When orthorhombic NbIrSi [Pnma, no. 62] is calculated with r²SCAN, the rms displacement of Si along the a axis at 298 K is 0.060 angstrom, the root mean square displacement (RMSD) of Si along the crystallographic b axis at 298 K is 0.058 angstrom and the r.m.s. amplitude of thermal vibration of Si along the c-axis at T = 298 K is 0.060 angstrom. We ran r2SCAN+U on trigonal CrTiAsO6 [P-31c, no. 163] and found that its r.m.s. amplitude of thermal vibration of O along the c-axis at T = 298 K is 0.066 angstrom and its rms displacement of O perpendicular to c at 298 K is 0.063 angstrom. When monoclinic Ga2SeS2 [Cc, no. 9] is calculated with r²SCAN, the rms displacement of S along the a axis at 298 K is 0.113 angstrom, the root mean square displacement (RMSD) of S along the crystallographic b axis at 298 K is 0.113 angstrom and the r.m.s. amplitude of thermal vibration of S along the c-axis at T = 298 K is 0.126 angstrom. We ran r2SCAN+rVV10 on MgZnSe2 [P3m1] and found that its r.m.s. amplitude of thermal vibration of Mg along the c-axis at T = 298 K is 0.121 angstrom, its rms displacement of Mg perpendicular to c at 298 K is 0.122 angstrom, its r.m.s. amplitude of thermal vibration of Zn along the c-axis at T = 298 K is 0.120 angstrom, its rms displacement of Zn perpendicular to c at 298 K is 0.120 angstrom, its r.m.s. amplitude of thermal vibration of Se along the c-axis at T = 298 K is 0.106 angstrom and its rms displacement of Se perpendicular to c at 298 K is 0.109 angstrom. When orthorhombic KBePO4 [Pna21, no. 33] is calculated with r²SCAN, the rms displacement of P along the a axis at 298 K is 0.075 angstrom, the root mean square displacement (RMSD) of P along the crystallographic b axis at 298 K is 0.071 angstrom, the r.m.s. amplitude of thermal vibration of P along the c-axis at T = 298 K is 0.069 angstrom, the rms displacement of O along the a axis at 298 K is 0.111 angstrom, the root mean square displacement (RMSD) of O along the crystallographic b axis at 298 K is 0.112 angstrom and the r.m.s. amplitude of thermal vibration of O along the c-axis at T = 298 K is 0.092 angstrom. We ran r²SCAN on trigonal KLiSO4 and found that its r.m.s. amplitude of thermal vibration of O along the c-axis at T = 298 K is 0.177 angstrom and its rms displacement of O perpendicular to c at 298 K is 0.157 angstrom. We ran r2SCAN+rVV10 on BaSr3S4 [Cmmm] and found that its rms displacement of S along the a axis at 298 K is 0.095 angstrom, its root mean square displacement (RMSD) of S along the crystallographic b axis at 298 K is 0.096 angstrom and its r.m.s. amplitude of thermal vibration of S along the c-axis at T = 298 K is 0.095 angstrom. We ran r²SCAN on monoclinic Y4N2SeS2 [C2/m, no. 12] and found that its rms displacement of Se along the a axis at 298 K is 0.084 angstrom, its root mean square displacement (RMSD) of Se along the crystallographic b axis at 298 K is 0.074 angstrom, its r.m.s. amplitude of thermal vibration of Se along the c-axis at T = 298 K is 0.071 angstrom, its rms displacement of S along the a axis at 298 K is 0.083 angstrom, its root mean square displacement (RMSD) of S along the crystallographic b axis at 298 K is 0.077 angstrom and its r.m.s. amplitude of thermal vibration of S along the c-axis at T = 298 K is 0.096 angstrom. We ran r²SCAN on Sc2O3 [R-3c] and found that its r.m.s. amplitude of thermal vibration of Sc along the c-axis at T = 298 K is 0.065 angstrom, its rms displacement of Sc perpendicular to c at 298 K is 0.062 angstrom, its r.m.s. amplitude of thermal vibration of O along the c-axis at T = 298 K is 0.075 angstrom and its rms displacement of O perpendicular to c at 298 K is 0.070 angstrom. We ran r2SCAN+rVV10 on hexagonal InS [P63/mmc, no. 194] and found that its r.m.s. amplitude of thermal vibration of In along the c-axis at T = 298 K is 0.131 angstrom, its rms displacement of In perpendicular to c at 298 K is 0.110 angstrom, its r.m.s. amplitude of thermal vibration of S along the c-axis at T = 298 K is 0.125 angstrom and its rms displacement of S perpendicular to c at 298 K is 0.108 angstrom. When La5O2NS4 [C2/m] is calculated with r²SCAN, the rms displacement of N along the a axis at 298 K is 0.083 angstrom, the root mean square displacement (RMSD) of N along the crystallographic b axis at 298 K is 0.091 angstrom, the r.m.s. amplitude of thermal vibration of N along the c-axis at T = 298 K is 0.088 angstrom, the rms displacement of S along the a axis at 298 K is 0.088 angstrom, the root mean square displacement (RMSD) of S along the crystallographic b axis at 298 K is 0.089 angstrom and the r.m.s. amplitude of thermal vibration of S along the c-axis at T = 298 K is 0.094 angstrom. We ran r²SCAN on rhombohedral Cs3(B12H12)Br [R-3m, no. 166] and found that its r.m.s. amplitude of thermal vibration of Cs along the c-axis at T = 298 K is 0.176 angstrom, its rms displacement of Cs perpendicular to c at 298 K is 0.170 angstrom, its r.m.s. amplitude of thermal vibration of B along the c-axis at T = 298 K is 0.143 angstrom, its rms displacement of B perpendicular to c at 298 K is 0.137 angstrom, its r.m.s. amplitude of thermal vibration of H along the c-axis at T = 298 K is 0.204 angstrom and its rms displacement of H perpendicular to c at 298 K is 0.194 angstrom.